tetragonal MoWO6 in P4mm / LDA (remark: doubtful) / unit-cell parameter a 5.283 angstrom / average nearest-neighbor distance 1.814 angstrom